Simulation summary

Q: What does HSE06 hybrid DFT give for VO(OH) [R3m, rhombohedral]?
A: The computed minimum direct band gap is 2.92 eV.

Task: estimate the HSEsol result for Ga3AsP3H3 [Cmc21, orthorhombic].
Answer: computed minimum direct band gap 2.27 eV, bandgap calculated with spin–orbit coupling (SOC) 2.24 eV, density ρ 3.69 g/cm³ and E_hull (compound itself excluded from the hull) 49 meV/atom

Q: What does r2SCAN meta-GGA give for Mg5Ag2Sb4 [P-42m, tetragonal]?
A: The computed minimum direct band gap is 0.82 eV.

Q: What does r2SCAN meta-GGA give for GaSi2PO2N4 [P1, triclinic]?
A: The computed minimum direct band gap is 5.06 eV.

Q: What does HSE06 hybrid DFT give for Si13F42 [Pm, monoclinic]?
A: The computed minimum direct band gap is 3.14 eV, the density ρ is 1.73 g/cm³ and the E_hull (compound itself excluded from the hull) is 51 meV/atom.

Q: What does HSE06 hybrid DFT give for ZnGaAlGeAs4 [I-4, tetragonal]?
A: The computed minimum direct band gap is 1.30 eV.

Task: estimate the HSE06 hybrid DFT result for Nb2MoO8 [Cm, monoclinic].
Answer: computed minimum direct band gap 3.44 eV

Q: What does HSE06+D3 give for Na3VOS3 [R3m, rhombohedral]?
A: The computed minimum direct band gap is 2.57 eV, the density ρ is 2.60 g/cm³ and the E_hull (compound itself excluded from the hull) is 90 meV/atom.

Q: What does r2SCAN meta-GGA give for Sr4Ge3O10 [I4/mmm, tetragonal]?
A: The computed minimum direct band gap is 2.44 eV.

Q: What does r2SCAN+U give for GaVO4 [P2/c]?
A: The computed minimum direct band gap is 1.86 eV.

When NbSbO4 (Pna21) is measured, the band gap is 3.12 eV (powder).
Q: What does HSE06 hybrid DFT give for NbSbO4 [Pna21]?
A: The computed minimum direct band gap is 3.74 eV.

Task: estimate the r2SCAN+rVV10 result for ordered Sb2Te0.5Se2.5 [P21/m, monoclinic].
Answer: computed minimum direct band gap 0.91 eV